Computed values

orthorhombic SnVW2S8 in Imm2, no. 44 was studied in r²SCAN, where its density of states within about 0.4 eV of the Fermi level equals 0.206 states/eV per atom, its spin polarisation near the Fermi level equals 34.42 % and its largest spin moment on one atom equals 1.240 μB.
A (110) slab of orthorhombic AuBa3 in Cmcm, no. 63 (film 12.6 angstroms in thickness) was studied in TM, where its theoretical band gap equals 0.0 eV.
tetragonal Ni8PdPtFe2 in P4/mmm, no. 123 was studied in r²SCAN, where its lattice constant a equals 3.646 Å and its lattice constant c equals 10.49 Å.
A (11-20) slab of hexagonal Ta2CN in P-6m2, no. 187 (film 5.9 angstroms in thickness) was studied in MS1 (remark: doubtful: it includes the strain energy of another functional's geometry), where its surface energy equals 2.8 J/m2.
Within BEEF-vdW, Bi on the Ga site in D03 GaFe3 (1 out of 8) (remark: doubtful: it includes the strain energy of another functional's geometry) is found to have a substitution energy of 2.3 eV.
tetragonal InRh2Pu2 in P4/mbm, no. 127 was studied in r²SCAN, where its volume equals 21 Å³/atom.
Ba2PbBr3I3 in P-62m was studied in r2SCAN-L, where its hole mass (harmonic mean over directions) equals 0.887 m_e.
Within GGA-PBEsol, a (100) slab of tetragonal Ag3Zr2 in P4/nmm, no. 129 (film 3.5 angstroms in thickness) is found to have a theoretical band gap of 0.0 eV.
A (010) slab of orthorhombic AlLa2Si in Amm2, no. 38 (film 11.2 angstroms in thickness) was studied in r2SCAN+SOC, where its density of states within about 0.2 eV of the Fermi level equals 0.984 states/eV per atom.
Within HSE06, Sr4Pb4SiGe3 in Pm is found to have a theoretical band gap of 0.0 eV.
Within GGA-PBEsol, Ni on the Pd site in cubic PdCa3Ba in Pm-3m, no. 221 (1 out of 8) is found to have a substitution energy of 1.4 eV.
Within LDA, an atomically thin sheet of rhombohedral AgP2BiSe6 in R-3, no. 148 (1L) is found to have a mean electron effective mass of 0.19 m_e.